DFT results

formula; system; functional; remark; result
Ge(100)-(2×1) passivated with one Cl per dimer atom (two per dimer); "etch step (*Ge)GeCl3 + *Ge-Cl → *Ge-*Ge + GeCl4(g), where the two that stay were already bonded before the step (GeCl4 leaving, with a neighbour's Cl; once the site has reacted with 2 HCl), 1.28 nm^2 surface supercell"; r²SCAN+rVV10; includes the strain of a crowded layer; "Ge-Cl separation at the saddle point (bond formed in the reaction) 2.44 angstrom; Ge-Cl separation at the saddle point (bond broken in the reaction) 2.32 angstrom; Ge-Ge interatomic distance at the saddle point, a bond the reaction breaks 3.80 angstrom; lower limit of the imaginary vibrational frequency at the transition state 98 cm-1"
Si(111), with one H on each top Si atom; etch step (*Si)GeCl3 + HCl(g) → *SiH + GeCl4(g) (HCl breaking the last Ge-Si back bond), 1.15 nm² cell; r²SCAN+rVV10; -; "Ge-Cl distance at the transition state (a bond that the reaction forms) 2.56 Å; Si-H distance at the transition state (a bond that the reaction forms) 1.82 Å; scissile Cl–H bond length in the transition structure 1.78 angstrom; scissile Ge–Si bond length in the transition structure 2.87 angstrom; lower limit of the transition-state imaginary vibrational frequency 937 cm-1"